Simulation summary

[r2SCAN+rVV10] Ag2NaSbBr8 (space group P2/m, #10): Ag 4d partial density of states at the Fermi level per eV per Ag atom = 0.59, Sb 5s partial density of states at the Fermi level per eV per Sb atom = 0.47, Sb 5p partial density of states at the Fermi level per eV per Sb atom = 0.024, Br 4p partial density of states at the Fermi level per eV per Br atom = 0.54
[DFT (r2SCAN)] ordered Mg2.5Zn0.5Ag2 (space group P4/mmm, #123): Ag 4d partial density of states at the Fermi level per eV per Ag atom = 0.024, Zn 3d partial density of states at the Fermi level per eV per Zn atom = 0.004